First-principles data

HSE06@PBE predicts that pyrargyrite Ag3SbS3 in R3c (+2.4% biaxial strain in the (0001) plane, other dimensions held) has a calculated direct band gap of 1.945 eV.
DFT-HSE06 gives ZnSnMg2O4 in I4mm a calculated direct band gap of 3.508 eV.